Calculated properties

ScGe$_{2}$SbTe$_{5}$ in P3m1, trigonal, under 1 GPa by r2SCAN0 (remark: doubtful) -> calculated direct band gap 1.131 eV
Pb$_{3}$GeSe$_{4}$ in I4/mmm, tetragonal, lattice fixed to that of Pb$_{3}$SnSe$_{4}$ by GW (G0W0 from r2SCAN) -> calculated direct band gap 0.824 eV, median energy of optical transitions 2.945 eV
monoclinic silver carbonate, under uniaxial strain of +2% in the [001] direction by DFT (PBEsol) (remark: doubtful: it relaxed to a cell whose proportions differ from the given one's by over 8%) -> calculated direct band gap 1.177 eV
Ge2SeTe in Cm by HSE06 hybrid DFT -> calculated direct band gap 1.260 eV
ZrPtS4 in P2/m, +1% uniaxial strain along [001] by evGW0@r2SCAN -> calculated direct band gap 1.955 eV
TiZrSrBaO$_{6}$ in F-43m, cubic, under uniaxial strain of +1.5% in the [001] direction by rev-vdW-DF2 -> calculated direct band gap 2.249 eV
InGa4P4Sb in Imm2, +2% biaxial strain in the (001) plane, other dimensions held by HSE06 hybrid DFT -> calculated direct band gap 0.765 eV, energy relative to the unstrained structure 8.868 meV atom⁻¹, mean in-plane stress (negative in compression) 3.137 GPa
HgCu$_{2}$SiSeTe$_{3}$ in Cm, monoclinic, ε$_{biax}$ = +3% in the (100) plane, all other strains zero by HSE06 hybrid DFT -> calculated direct band gap 0.554 eV